Simulation summary

[r2SCAN] Li7Zn4InSi4S16 [#3]: volume = 20 Å³/atom